DFT results

| compound | symmetry | system | theory | remark | result |
|---|---|---|---|---|---|
| BaVN₃ | Cmcm, No. 63 | - | GGA-PBEsol | - | volume 15.2 Å³ per atom |
| Na2TiTeO6 | R-3 | (11-20) surface, 8.1 Å film | r2SCAN+D3(BJ)-ATM | - | surface energy 1.37 J/m² |
| MgRhZn | I4mm | Li substituting for Mg, 1 in 9 | r²SCAN | - | density of states within about 0.4 eV of the Fermi level 0.267 states/eV per atom |
| MgPt₂Al(100) | I4/mmm, No. 139 | 4.1-Å-thick slab | r²SCAN | doubtful | density of states within about 0.2 eV of the Fermi level 0.478 states/eV per atom |